formula & space group & system & theory & remark & result \\
\hline
TlSe-type TlInSe$_{2}$ & - & - & r2SCAN+rVV10 and r2SCAN & - & centre of the most intense infrared absorption band 176 cm^-1; intensity of the strongest infrared line 327 km/mol; ΣI_IR 799 km/mol; highest LO frequency of the IR-active modes 219 cm^-1 \\
BaMg$_{2}$P$_{2}$ & P$\bar{3}$m1, #164 & positive charge carriers (holes) & r2SCAN + SOC & - & maximum PF/τ at 300 K 17 ×10¹⁰ W/(m K² s); maximum PF/τ at 600 K 51 ×10¹⁰ W/(m K² s); maximum PF/τ at 900 K 89 ×10¹⁰ W/(m K² s) \\
Ca2ZnBiN & P4/mmm & at 600 K & r²SCAN & - & ω at 50% κ$_{ph}$ accumulation (100 nm grains) 65 cm^-1; ω at 90% κ$_{ph}$ accumulation (100 nm grains) 207 cm^-1 \\
MnCrTi(PO4)3 & R3c & - & r2SCAN+U & without LO-TO splitting & highest optical phonon frequency at Γ 1245 cm^-1 \\
La3NS3 & Pnma & holes & HSE06 + SOC & - & S at carrier concentration 1e+18 cm⁻³ and T = 600 K 724 μV K⁻¹; S at carrier concentration 1e+19 cm⁻³ and T = 600 K 526 μV K⁻¹; S at carrier concentration 1e+20 cm⁻³ and T = 600 K 328 μV K⁻¹; S at carrier concentration 1e+21 cm⁻³ and T = 600 K 139 μV K⁻¹ \\
Zn$_{4}$V$_{2}$O$_{9}$ & P2$_{1}$, #4 & positive charge carriers (holes) & r2SCAN + SOC & - & S at carrier concentration 1e+18 cm⁻³ and T = 600 K 739 μV K⁻¹; S at carrier concentration 1e+19 cm⁻³ and T = 600 K 540 μV K⁻¹; S at carrier concentration 1e+20 cm⁻³ and T = 600 K 342 μV K⁻¹; S at carrier concentration 1e+21 cm⁻³ and T = 600 K 142 μV K⁻¹ \\
Ba3Sb2P & P-62m & - & r2SCAN+rVV10 and r2SCAN & - & centre of the most intense infrared absorption band 182 cm^-1; intensity of the strongest infrared line 417 km/mol; ΣI_IR 1091 km/mol; highest LO frequency of the IR-active modes 203 cm^-1 \\
beta-CaCr$_{2}$O$_{4}$ & - & at 300 kelvin & r2SCAN+U & - & median group velocity of heat-carrying phonons along the direction of lowest thermal conductivity 3.2 km s⁻¹; κ-weighted median phonon lifetime for transport along the least conductive direction 11 ps \\
Hf3N & P6322 & - & r²SCAN & - & plasma frequency ω$_{p}$ 2.1 eV; RMS Fermi speed 0.36 ×10⁶ m/s; density of states at the Fermi level for both spins 0.22 per eV per atom; electron-phonon interaction constant λ$_{el}$-ph 0.23; transport electron-phonon coupling constant 0.28; energy below which phonons contribute 50% of the transport coupling constant λ$_{tr}$ 12 meV \\
CdZnSeS & P3m1 & - & r2SCAN + SOC & - & Seebeck coefficient S$_{a}$ of the undoped material at 900 K -661 μV K⁻¹; Seebeck tensor component S$_{cc}$ at 900 K without doping -785 μV K⁻¹ \\
LiSr$_{3}$NbO$_{6}$ & R$\bar{3}$c, #167 & - & r²SCAN & - & low-frequency dielectric constant 24.6 \\
BaAl4O7 & Pnma & - & r²SCAN & - & √⟨u_a²⟩ of Ba at 298 K 0.133 Å; root-mean-square displacement of barium atoms along b at 298 K 0.115 Å; u$_{rms}$,∥c(Ba, 298 K) 0.128 Å; √⟨u_a²⟩ of Al at 298 K 0.077 Å; root-mean-square displacement of aluminum atoms along b at 298 K 0.076 Å; u$_{rms}$,∥c(Al, 298 K) 0.076 Å \\